Calculated properties

GaAs (space group F4̄3m, cubic), Be replacing Ga at the As-core Frank partial of vacancy type, partial with b = 1/3⟨111⟩ bounding a (111) stacking fault, ξ ∥ ⟨110⟩, lowest-energy core of those found, 1 defect per 16.0 Å of line length / DFT (r2SCAN) (remark: this method missed its lab check in Si; includes the potential of a charged line, which depends on the cell) / dislocation binding energy for a Fermi level 0.09 eV above the valence band maximum, positive if attractive 0.66 eV / dislocation binding energy for a Fermi level 0.85 eV above the valence band maximum, positive if attractive 0.04 eV
SiC (space group F4̄3m, cubic), C-site B in the core of the 90° C-core Shockley partial, Burgers vector 1/6⟨112⟩, line along ⟨110⟩, glide plane (111), core structure: glide set, with the double-period reconstruction, one defect per 12.3 Å of line / DFT (r2SCAN) (remark: this method missed its lab check in Si) / dislocation binding energy with the Fermi level at the middle of the band gap, positive if attractive, defect charge -1 in the bulk and 0 at the dislocation core 1.56 eV / defect–dislocation interaction energy at defect charge q = +1, with attraction counted as positive 2.59 eV / defect–dislocation interaction energy at defect charge q = 0, with attraction counted as positive 2.00 eV / defect–dislocation interaction energy at defect charge q = -1, with attraction counted as positive 1.42 eV